Computed values

formula  space group  system  theory  E_vac − E_VBM [eV]
AlB2P3(11-20) slab  P3m1  film thickness 6.8 Å  DFT (r2SCAN)  5.60
In3PAsSb(1 0 0) slab  Imm2  film thickness 4.4 Å  revPBE+D3(BJ)  4.55